Calculated properties

TaC [Fm-3m], B trapped at a vacancy of Ta, B next to 3 C, including the vacancy's formation, B taken from B2H6 with release of H2, removed Ta referred to the pure element by r²SCAN+rVV10 on rescaled r²SCAN geometries (remark: not checked against measurements) → dissolution energy neglecting zero-point vibrations 4.30 eV, solution energy with zero-point vibrational energy (ZPVE) evaluated at the r2SCAN level 3.97 eV
a-Ga₂O₃, one H2O molecule, guest in the most stable position of one cell, its centre 2.59 Å from the nearest atom of the empty glass, nearest guest–host pair H–O at 1.43 Å by r²SCAN+rVV10 (remark: not checked against measurements; a learned potential made the glass; bonds of the glass change; for the intact gas, which may also react with the glass) → energy of solution from the gas phase (negative if energetically favourable) -1.02 eV, ZPE correction to the solution energy 0.09 eV
tetragonal Ta₄N₅ [I4/m], Al incorporated on the Ta sublattice by optB86b-vdW on r²SCAN geometries (remark: not checked against measurements) → defect formation energy of dissolved Al, chemical potentials fixed by bulk Al and bulk Ta 0.54 eV
TiAl3 [I4/mmm], interstitial C, most stable site, C next to 4 Al and 2 Ti, C taken from CH4 with release of H2 by PBEsol on rescaled r²SCAN geometries (remark: not checked against measurements) → dissolution energy neglecting zero-point vibrations 1.71 eV, solution energy with zero-point vibrational energy (ZPVE) evaluated at the r2SCAN level 1.17 eV
amorphous porous organosilicate (SiCOH) with a 2:3 molar ratio of methyl groups to silicon (Si₂₇C₁₈O₄₅H₅₄ structural model), one H2O molecule, guest in the most stable position of one cell, its centre 2.77 Å from the nearest atom of the empty glass, nearest guest–host pair H–O at 2.15 Å by rev-vdW-DF2 on r²SCAN+rVV10 geometries (remark: not checked against measurements; the glass is a bond-switching model) → energy of solution from the gas phase (negative if energetically favourable) -0.43 eV
hexagonal hafnium diboride (HfB₂) [P6/mmm], Cu incorporated on the B sublattice by PBEsol on r²SCAN geometries (remark: not checked against measurements; may not be converged with the cell's size) → defect formation energy of dissolved Cu, chemical potentials fixed by bulk Cu and bulk B 2.51 eV
ZrN [Fm-3m], interstitial C, most stable site, C takes a site of N and pushes that atom out, C next to 1 N, host N displaced off the lattice sites, C taken from CH4 with release of H2 by RPBE on rescaled r²SCAN geometries (remark: not checked against measurements) → dissolution energy neglecting zero-point vibrations 5.34 eV, solution energy with zero-point vibrational energy (ZPVE) evaluated at the r2SCAN level 4.81 eV
Ta2C [P-3m1], Co on Ta's site by PBEsol on r²SCAN geometries (remark: not checked against measurements) → defect formation energy of dissolved Co, chemical potentials fixed by bulk Co and bulk Ta 2.52 eV
cubic scandium trialuminide (Al₃Sc) [Pm3̄m], Cl bound to the Al vacancy, Cl coordinated by 8 Al and 4 Sc, vacancy formation energy included, Cl referenced to Cl₂ gas and removed Al to elemental Al by PBEsol on rescaled r²SCAN geometries (remark: not checked against measurements) → dissolution energy neglecting zero-point vibrations 1.23 eV, solution energy with zero-point vibrational energy (ZPVE) evaluated at the r2SCAN level 1.23 eV
silicon (amorphous, hydrogenated, 10 at.% H, cell formula H₁₂Si₁₀₈), one Ar atom, guest in the most stable position of one cell, its centre 2.48 Å from the nearest atom of the empty glass, nearest guest–host pair Ar–H at 2.63 Å by rev-vdW-DF2 on r²SCAN+rVV10 geometries (remark: not checked against measurements; a learned potential made the glass) → energy of solution from the gas phase (negative if energetically favourable) -0.13 eV
cubic nickel monoaluminide (NiAl) [Pm3̄m], C bound to the Al vacancy, C next to 5 Ni and 1 Al, host Ni displaced off the lattice sites, including the vacancy's formation, C taken from CH4 with release of H2, removed Al referred to the pure element by r²SCAN+rVV10 on rescaled r²SCAN geometries (remark: not checked against measurements) → dissolution energy neglecting zero-point vibrations 5.39 eV, solution energy with zero-point vibrational energy (ZPVE) evaluated at the r2SCAN level 4.83 eV
densified vitreous SiO₂, one N2 molecule, guest in the most stable position of one cell, its centre 2.97 Å from the nearest atom of the empty glass, nearest guest–host pair N–O at 2.97 Å by rev-vdW-DF2 on r²SCAN+rVV10 geometries (remark: not checked against measurements; the glass is a bond-switching model) → energy of solution from the gas phase (negative if energetically favourable) -0.22 eV
Au atom inserted into amorphous TaN, starting positions at the largest voids, after relaxation, mean over sites by PBEsol on r²SCAN geometries (remark: not checked against measurements; a learned potential made the glass) → dissolution energy relative to bulk Au 0.45 eV
interstitial Ga impurity in hydrogenated silicon carbonitride dielectric (amorphous SiCN:H, [H] = 39 at.%), defect charge +1, EF at mid-gap, mean over cells (lowest-energy site in each) by DFT (r2SCAN) (remark: not checked against measurements; the glass is a bond-switching model; the glass settled further in some cells) → dissolution energy relative to bulk Ga 1.56 eV, solution energy with a gas-phase Ga atom as reference -1.27 eV
extra Al atom in borophosphosilicate glass with 3 B and 2 P per 14 Si, defect charge +3, EF at mid-gap, mean over cells (lowest-energy site in each) by DFT (r2SCAN) (remark: not checked against measurements; the glass is a bond-switching model) → dissolution energy relative to bulk Al 2.64 eV, solution energy with a gas-phase Al atom as reference -0.95 eV
Ge atom inserted into amorphous SiO₂, defect charge +3, EF at mid-gap, mean over cells (lowest-energy site in each) by DFT (r2SCAN) (remark: not checked against measurements; a learned potential made the glass; charge or spin leaves the guest in some cells) → dissolution energy relative to bulk Ge 8.47 eV, solution energy with a gas-phase Ge atom as reference 4.59 eV